At the r²SCAN level, a (010) film of Rb2NiS2 (about 11 Å thick (on the ordered crystal's own axes), with Te for the outermost S) shows an ionization potential of 3.84 eV.
At the LDA level, Sb on the In site (next to 2 P and 2 Te) in AgIn3P2Te2 (space group P-4m2, #115) (1 out of 12) (remark: doubtful: it includes the strain energy of another functional's geometry) shows a substitution energy of 1.80 eV.
Measurements on NiSi (Pnma) find a Young's modulus of 132 GPa (average for polycrystalline thin film). According to PBEsol, MnP-type NiSi (space group Pnma, #62) has an electronic density of states near the Fermi level (within about 0.4 eV) of 0.269 states/eV per atom, a modulus of rigidity (Hill average) of 85.48 GPa, a modulus of elasticity (Hill average) of 222.3 GPa, a Poisson's ratio νH in the Hill approximation of 0.300, an aggregate compressional wave velocity VP of 7.006 km/s and an aggregate shear-wave velocity VS of 3.744 km/s.
At the HSE06 level, a neutral vanadium vacancy defect (site 1 of 2) in V4Mo5 (space group C2/m, #12) (V-rich environment, 36 atoms per supercell) (remark: doubtful: it includes the strain energy of another functional's geometry) shows an E_form of 4.19 eV.
According to PET-MAD-S 1.6 (machine-learned potential), Ba2Ag6In (space group P-3m1, #164) has a cell volume per atom of 25.0 Å^3/atom.
At the HSE03 level, Ca2TeCl2 (space group P-3m1, #164) (remark: doubtful) shows a hole effective mass mh* harmonically averaged over directions of 0.602 m₀.
At the PBEsol level, a neutral Ga-on-Y antisite in Y2AgCu4Ga3 (space group P-4m2, #115) (supercell size: 30 atoms) shows an electronic density of states near the Fermi level (within about 0.4 eV) of 0.497 states/eV per atom.
According to HSE06, Rh on the Ni site (next to 7 Al, 1 Cu and 6 Ni) in Ni6CuAl5 (space group C2/m, #12) (1 out of 12) has an electronic density of states near the Fermi level (within about 0.4 eV) of 0.368 states/eV per atom.
At the HSE06 level, Br on the Te site in Ag2HgGeS2Te2 (space group Fmm2, #42) (1 out of 8) shows an electronic density of states near the Fermi level (within about 0.4 eV) of 0.125 states/eV per atom.
At the HSE06 level, hP12-WB2 (space group P6_3/mmc, #194) shows an electronic density of states near the Fermi level (within about 0.4 eV) of 0.214 states/eV per atom.
At the r²SCAN level, a neutral Ti vacancy defect (15-fold site) in Ti5Pt3 (space group P6_3/mcm, #193) (Ti-rich environment, 32 atoms per supercell) shows an E_form of 3.36 eV.
According to r²SCAN, a neutral Na vacancy in NaBiTi2O6 (space group P4mm) (40-atom cell) (remark: doubtful) has a net magnetic moment of the simulation cell (spin only) of 0.185 μ_B and a largest local magnetic moment (spin contribution) of 0.015 μ_B.